Calculated properties

TiCrMnAl (space group F-43m) by MACE-MPA-0 (machine-learned potential) => bulk elastic modulus 125 GPa
intermetallic V12IrRh3 (space group Fm-3, cubic) by MACE-MPA-0 (machine-learned potential) => bulk elastic modulus 205 GPa
rubidium gold chloride (Rb2AuCl) (space group R-3m, rhombohedral) by DFT (PBEsol) => bulk elastic modulus 14 GPa
Mg3HgO2S2 (space group C2, monoclinic) by DFT (PBEsol) => bulk elastic modulus 79 GPa
K2Li4SbAs (space group Pmm2, orthorhombic) by AM05 => bulk elastic modulus 18 GPa
LaYInGa (space group P4mm) by DFT (PBEsol) => bulk elastic modulus 62 GPa
tin platinum sulfide (SnPt3S8) (space group P-3m1, trigonal) by PET-MAD-S 1.6+D3(BJ) (machine-learned potential) => bulk elastic modulus 49 GPa
Ti4C3O (space group Pm-3m, cubic) by DFT (PBEsol) => bulk elastic modulus 267 GPa
ZrIrAs (space group Imm2) by SevenNet-l3i5 (machine-learned potential) => bulk elastic modulus 160 GPa
intermetallic Zr8NbMoGa6 (space group I-42m, tetragonal) by MACE-MPA-0 (machine-learned potential) => bulk elastic modulus 108 GPa
sodium lithium tantalum sulfide (NaLiTa2S4) (space group P-3m1, trigonal) by DFT (PBEsol) => bulk elastic modulus 89 GPa
MgAg2SnTeSe3 (space group Cm, monoclinic) by SevenNet-l3i5 (machine-learned potential) => bulk elastic modulus 41 GPa
intermetallic Sc4CuAg5 (space group Cmmm, orthorhombic) by r2SCAN meta-GGA => bulk elastic modulus 94 GPa
MnSbTe (space group P3m1, trigonal) by r²SCAN+rVV10 => bulk elastic modulus 32 GPa
RuPdGeSi (space group Pmn2_1, orthorhombic) by SevenNet-l3i5 (machine-learned potential) => bulk elastic modulus 161 GPa
hafnium zirconium zinc oxide (Hf5ZrZn2O2) (space group Amm2, orthorhombic) by MACE-MPA-0 (machine-learned potential) => bulk elastic modulus 163 GPa
Cs2PdS2 (space group Immm) by SevenNet-0 (machine-learned potential) => bulk elastic modulus 29 GPa
hafnium molybdenum silicide (Hf2MoSi2) (space group P4/mbm, tetragonal) by DFT (PBEsol) => bulk elastic modulus 187 GPa
silver bismuth oxide (Ag2BiO4) (space group I4_1/a, tetragonal) by SevenNet-0 (machine-learned potential) => bulk elastic modulus 99 GPa
CoPt3 (space group Pmmm) by DFT (PBEsol) => bulk elastic modulus 266 GPa
Zr4GeSi (space group P4/mcc, tetragonal) by PET-OMat-S (machine-learned potential) => bulk elastic modulus 121 GPa
Sc4As3Se (space group Pm-3m, cubic) by r2SCAN meta-GGA => bulk elastic modulus 93 GPa
intermetallic Ni4Co8Pd3Pt (space group P3m1, trigonal) by EAM (force field) => bulk elastic modulus 179 GPa
Ru3Co2Ni (space group P3m1) by r2SCAN meta-GGA => bulk elastic modulus 261 GPa